Computed values

When the (201) surface of La2Bi4O9 (space group C2) (ending in O over Bi and O, from the bulk band edges) is calculated with r2SCAN, the electron affinity (EA) is 3.1 eV.

We ran HSE06 on a (11-20)-oriented MoSc$_3$O$_6$ surface (space group R-3, no. 148) (top layer O, then 2 Sc, from the bulk band edges) and found that its electron affinity (EA) is 1.9 eV.